Compound  Space group  System  Method  Remark  Result
LiAl  Fd-3m  rearranged defect that replaces one Al with N  LAK + defect scattering theory  not checked against measurements; may not be converged with the cell's size  residual resistivity per atomic percent in the dilute limit 364 μΩ cm per at.%
the reaction CN* → C* + N* on Rh(100)  -  -  optB88-vdW//rev-vdW-DF2  not checked against measurements  reaction energy for separately adsorbed reactants and products -0.42 eV
a single Ni adatom on Au(111)  -  -  r²SCAN+rVV10  this method missed its lab check on metal adatoms  atomic adsorption energy with respect to the isolated atom (negative means binding) -3.026 eV
hydroxylated (101) face of α-cristobalite SiO2 with 4.9 OH nm⁻² present as single silanols  -  band of the O-H stretch of hydrogen-bonded OH bonded to Hf and Si (one mode per cell) at the reacting site before the step O-HfCl3* + H2Se → O-HfCl2(SeH)* + HCl (earlier: HfCl4 binds at O-H and loses Cl as HCl), cell area 1.6 nm²  HSE06-D3(BJ)  -  mean bond length ⟨r⟩ of the stretching bonds 0.971 Å
polar orthorhombic (Pca21) ZrO2  -  (101) film at -3% biaxial strain, uniform polarization reversal through the tetragonal structure  r2SCAN meta-GGA  not checked against measurements  c-axis spontaneous polarization, half the polarization change on switching 58.5 μC/cm²
the aqueous cleavage of the Si-Si bond of Si(OH)3-SiF3 (a cluster model of silicon) by water  -  3 further explicit waters, in pure water, associative path  ωB97M-V/C-PCM//B3LYP-D4  this method missed its lab check  G(product complex) − G(separated reactants) at 25 °C -112.3 kJ/mol
Cu  Fm-3m  cleavage through a sheet of Ta on Cu sites in the (100) plane, 3.92 Ta per nm² or 1 per 4 primitive cells of the plane, neutral cell, cut between atomic planes 1.79 Å apart  r2SCAN meta-GGA  -  cohesive stress at a rigid separation of 0.25 Å 18.8 GPa; cohesive stress at a rigid separation of 0.45 Å 24.5 GPa; cohesive stress at a rigid separation of 0.61 Å 25.6 GPa; cohesive stress at a rigid separation of 0.65 Å 25.5 GPa; cohesive stress at a rigid separation of 0.9 Å 23.1 GPa; cohesive stress at a rigid separation of 1.4 Å 14.9 GPa
NH2/H-terminated GaN(10-10) (one NH2 on each surface Ga, one H on each surface N)  -  band of the Hf-Cl stretch of Cl bonded to Hf (one mode per cell) at the reacting site after the step N-H* + HfCl4 → N-HfCl3* + HCl, cell area 1.0 nm²  r²SCAN+rVV10  not checked against measurements; the product may have lower forms  absolute IR intensity A per cell (E-field perpendicular to the surface) 35 km/mol
Si(111) with adsorbed H covering the rest of the surface  -  band of the symmetric Si-H stretch of SiH3 bonded to Si (2 modes per cell) at the reacting site after the step Si2H6(g) → SiH3* + SiH3* (at two neighbouring top atoms (bare Si and bare Si)), cell area 1.2 nm²  rev-vdW-DF2  the product may have lower forms  mean bond length ⟨r⟩ of the stretching bonds 1.497 Å
Al substituting for Co at the coincidence interface of B20 CoSi(001) with O-terminated α-quartz SiO2(0001)  -  substituting on the most compressed Co site, one solute atom per 1.54 nm², matched at 8:7 surface cells, rotated by 0°, SiO2 strained by 2.9% and 1.8%  r2SCAN meta-GGA  not checked against measurements; an idealized interface, with no sites tried inside the SiO2; the partner has distorted; r2SCAN probably overstates its magnetism; the host has moments that may be an artifact; the interface was relaxed in a higher electronic state  energy change on moving the solute from a substitutional site in bulk CoSi to the segregation site 0.40 eV
indium gallium zinc oxide (InGaZnO4)  #10  vacancy–Mg complex (V_In–Mg_Zn), cation-ordered structure, In site coordinated by 6 O, average distance 2.19 Å, total magnetic moment 2 μB for q = -1 and 1 μB for q = -2  r2SCAN meta-GGA  the same atoms are lower as another defect; from an extrapolated curve; such barriers missed their lab check, and real ones can be far lower  classical electron capture barrier at charge -1 from the configuration coordinate diagram 0.37 eV; E_b (Marcus), electron capture, q = -1 0.50 eV; hole capture barrier E_b (classical, CCD, initial charge state q = -2) 0.01 eV; hole capture barrier from Marcus theory (initial charge state -2) 0.00 eV
wurtzite aluminium nitride  #186  Na dopant on an Al site (Na_Al), charge 0, spin 1, about Cs symmetry, nucleus: Al with 4 N at 1.87 to 1.91 Å, 1.91 Å from the atom with the most spin, mean of 2 alike  HSE06 hybrid DFT  -  ²⁷Al C_Q 6.32 MHz; η_Q 0.12; atomic spin population (Voronoi partitioning) 0.000 electrons; integrated s spin density inside the atomic PAW sphere -0.003 electrons; N_p↑ − N_p↓ in the atom's PAW sphere -0.005 electrons; integrated d spin density inside the atomic PAW sphere 0.004 electrons
solid Ba2(C9H19N4)4 (C9H19N4 has SMILES CC(=CC(C)=NN(C)C)[N-]N(C)C)  -  molecular crystal, space group P-1, Z = 1 in the primitive cell  r²SCAN-D4//rev-vdW-DF2  the same calculation in rev-vdW-DF2 missed its lab check on differences between like compounds; melting and decomposition are ignored; this method overstates metal-organics' vapor pressures, on average over tenfold; a very soft mode may overstate the entropy and pressure  log10 vapour pressure (Pa) at 25 °C -8.5; log10 vapour pressure (Pa) at 175 °C 1.6; log10 vapour pressure (Pa) at 225 °C 3.5; log10 vapour pressure (Pa) at 275 °C 5.1; temperature at which the vapour pressure of the solid reaches 1 Torr 462 K
fourth transition state in the aqueous cleavage of the Si-N bond of Si(NHSiH3)F2-NHSiH3 (a cluster model of silicon nitride) by HF2⁻ with NH4⁺  -  3 further explicit waters, etchant at 1 mol/L, its parts already together, associative path; at this point: Si-N breaks  B3LYP-D4/C-PCM  -  Si–N distance to the leaving group 2.870 Å; magnitude of the unstable-mode frequency 66 cm⁻¹
ZnF2(110)  -  ligand transfer F* + HCOOH → HCOO* + HF, which hands HCOO to a top Zn atom (originally bonded to 5 F), 1.65 nm² surface cell  ωB97M-V//r²SCAN+rVV10  r2SCAN+rVV10 missed its lab check on barriers  activation barrier relative to the adsorbed state 0.89 eV; TS energy relative to separated reactants -0.45 eV; activation energy of the reverse reaction, measured from the adsorbed products 0.35 eV
amorphous oxide of In and Zn in the atomic ratio 1:3  -  O atom (bonded to 1 In and 3 Zn; 2.56 Å from the defect) at an O vacancy holding one H (charge -1; as H on metal; the missing O was bonded to 1 In and 3 Zn; nearest metals In at 1.7 Å, Zn at 1.9 Å, Zn at 2.0 Å, Zn at 2.2 Å and Zn at 3.1 Å)  r2SCAN meta-GGA  not checked against measurements; a learned potential made the glass; it may ionize in a larger cell; metals trap two of the electrons, and in HSE06 such forms are almost never as stable as charge +1; without the cell's charged background, about 0.2 eV higher per unit of positive charge; with the core hole its sign may differ  initial-state O 1s core-level binding energy shift relative to the O average in the defect-free film -0.11 eV; initial-state chemical shift of the O 1s XPS binding energy from the same atom's defect-free value 0.00 eV
4-atom zinc cluster on the bare (0001) face of β-Si3N4  -  prior to any reaction with the substrate  r²SCAN+rVV10  this method missed its lab check; the surface is metastable, as it has a lower form  relative energy of the upright or heaped isomer with respect to the flat-lying isomer 0.43 eV
bare α-Al2O3(0001)  -  N atom (bonded to 2 C and Ta) of intact adsorbed Ta(NtBu)(NEt2)3, coverage 0.73 per nm²  r²SCAN+rVV10  partly dissociated, with a bond stretched by over 18%  d_min(N–C) 1.46 Å; N-C bond length (max) 1.48 Å; d(N–Ta) 1.97 Å; height above the topmost non-hydrogen atom of the adsorbate-free surface 3.8 Å
chlorinated m-HfO2(-111) with 9.2 Cl/nm²  -  ligand transfer Cl* + Al(CH3)3 → CH3* + AlCl(CH3)2, which hands CH3 to a top Hf atom (originally bonded to 4 O and 3 Cl), 1.31 nm² surface cell  rev-vdW-DF2//r²SCAN+rVV10  r2SCAN+rVV10 missed its lab check on barriers; a far lower form of the product probably exists; a lower path may exist; includes the strain of a crowded layer  activation energy of the reverse reaction, measured from the adsorbed products 0.86 eV
amorphous indium gallium zinc oxide with an atomic ratio of In:Ga:Zn = 3:1:2  -  O atom (neighbours Ga at 1.90 Å (which has 4 O), Zn at 2.06 Å (4 O), In at 2.10 Å (6 O), In at 2.45 Å (6 O); 3.74 Å from the defect) at interstitial H (charge -1; as H on metal; nearest metals Zn at 1.7 Å, In at 1.8 Å, In at 2.8 Å, In at 2.8 Å and Ga at 3.4 Å)  HSE06 ΔSCF on r²SCAN geometries  not checked against measurements; a learned potential made the glass; usually not the lowest form at this charge; without the cell's charged background, about 0.2 eV higher per unit of positive charge  ΔE_B(O 1s) with respect to the pristine-film O average -0.25 eV
amorphous indium gallium zinc oxide with an atomic ratio of In:Ga:Zn = 3:2:1  -  O atom (bonded to 3 In and 1 Ga; 2.68 Å from the defect) at an O vacancy holding one H (charge -1; as H on metal; the missing O was bonded to 3 In; nearest metals In at 1.9 Å, In at 2.0 Å, In at 2.4 Å, In at 3.0 Å and Ga at 3.5 Å)  r2SCAN meta-GGA  such values missed their lab check; a learned potential made the glass; metals trap two of the electrons, and in HSE06 such forms are almost never as stable as charge +1; the sign means little, as η is near 1  ¹⁷O NMR quadrupolar coupling parameter C_Q 1.99 MHz; asymmetry parameter η of the electric field gradient tensor 0.96
intermediate of the gas-phase ligand exchange Ta(CH3O)5 + SiH3N(CH3)2 → Ta(N(CH3)2)(CH3O)4 + SiH3OCH3  -  on the singlet surface, new bonds made with the old ones still present  ωB97X-D3(BJ)  -  Si-O internuclear distance for the bond formed in going from reactants to products 1.98 Å; Si-O Mayer bond order (bond formed by the reaction) 0.46
dissociation of adsorbed CH3OH into adsorbed CH2OH and H on O-precovered Mo(110) (10.7 O atoms per nm²)  -  surface cell area 1.12 nm²  optB88-vdW//rev-vdW-DF2  the same calculation in rev-vdW-DF2 missed its lab check on clean surfaces' barriers; the layer rearranges into a lower form than its reference; the layer has a lower arrangement that the search missed  reverse activation energy relative to the separately adsorbed products 1.02 eV
the aqueous cleavage of the Hf-O bond of Hf(OH)2F-OHf(OH)3 (a cluster model of HfO2) by H2O2 (keeping its O-O bond)  -  3 further explicit waters, etchant at 1 mol/L, a path on which the metal first binds the new group  r²SCAN-D4/SMD//B3LYP-D4  this method missed its lab check; the change with temperature is unreliable; the metal has fewer neighbors than in many solids, so may react far more easily than its film; the metal may hold too few waters; ωB97M-V's barriers on metals are below measured ones; forms with a further bridge, which can be much lower, were left out  per-bond log10 TST rate (rate in s⁻¹) for 1 M etchant at T = 80 °C 4.3
zirconium(IV) sulfide (ZrS2)  #164  1T polytype, uniaxial tension along [0001], all other stress components relaxed  optB88-vdW  -  σ_true at 1% tensile strain 0.34 GPa; σ_true at 2.5% tensile strain 0.76 GPa; σ_true at 5% tensile strain 1.25 GPa; σ_true at 7.5% tensile strain 1.51 GPa; σ_true at 10% tensile strain 1.64 GPa; σ_true at 12.5% tensile strain 1.69 GPa
amorphous oxide of In and Ga in the atomic ratio 1:5  -  metal with a share of the trapped electrons at interstitial H (charge -1; with two electrons trapped on metals)  r2SCAN meta-GGA  such values missed their lab check, which had only other elements; a learned potential made the glass; some sites may ionize in a larger cell; most sites include a lasting rearrangement of the glass; most sites are probably less stable than at charge +1  mean abs(C_Q) of ¹¹⁵In bonded to 5 O (4 sites) 271 MHz
Ti replacing Si at the coincidence interface between Si-terminated CoSi2(111) and Si-terminated 3C-SiC(111)  -  A = 1.10 nm² per solute, coincidence lattice of 9:13 surface meshes, azimuthal rotation 13.9°, SiC strained by 1.5% and 1.5%  DFT (PBEsol)  not checked against measurements; an idealized interface, with no sites tried inside the SiC  energy change on moving the solute from a substitutional site in bulk CoSi2 to the most stable segregation site -0.57 eV
interstitially incorporated Ag in amorphous Ga2O3  -  q = +2, midgap Fermi level, mean over the most stable site in each supercell  HSE06 on r²SCAN geometries  not checked against measurements; a learned potential made the glass  solution energy relative to an isolated Ag atom -1.56 eV
Ti vacancy in a stack of monoclinic HfO2(010) between TiN(001) electrodes with 7.5 more O per nm²  -  outermost electrode layer at interface 1, site coordinated by 5 N + 1 O, 9.4×10¹³ cm⁻²  DFT (PBEsol)  one site in one model; includes another atom's leaving its site; includes a wider rearrangement of the stack; another form of the defect shifts it differently; only its sign was checked against measurements  change in the barrier to electrons at the gate electrode (positive when the effective work function goes up) -0.09 eV
amorphous indium gallium zinc oxide with an atomic ratio of In:Ga:Zn = 1:4:1  -  Zn atom (bonded to 5 O at 2.02 to 2.16 Å), quenched structure 7, no defects  HSE06 on r²SCAN geometries  such values missed their lab check; a learned potential made the glass  QCC C_Q for Zn-67 22.0 MHz
solution-phase (water) cleavage of Ge-H in cluster GeH(SiH3)2-H representing SiGe, by HF accompanied by H3O⁺  -  3 additional explicit water molecules, 1 M preassociated etchant, direct pathway without adduct formation  ωB97M-V/SMD//B3LYP-D4  this method missed its lab check  Gibbs free energy of the reactant complex relative to the separated reactants at 25 °C 35.9 kJ/mol; ΔG_TS relative to the free reactants at 25 °C (Ge–F formed, Ge–H broken, 3 H transferred) 137.8 kJ/mol; G(product complex) − G(separated reactants) at 25 °C 17.5 kJ/mol
anatase-phase TiO2 in which 1 Sc and 1 P replace Ti atoms in a cell of 16 formula units  -  lowest-energy config. found, stress σ = 0, s.g. P1  DD-PBE0 on r²SCAN+rVV10 geometries  not checked against measurements  computed energy band gap 3.60 eV